[r2SCAN] K2GeSe3 (P-1): formation energy = -1.02 eV per atom
[r2SCAN+rVV10] Ag2CaS2 (I41/amd, #141): formation energy = -1.00 eV per atom
[r2SCAN] Ge2PtTm (Immm, #71): formation energy = -0.90 eV per atom
[r2SCANh] Bi2O7Si2 (C2/m, #12): formation energy = -2.24 eV per atom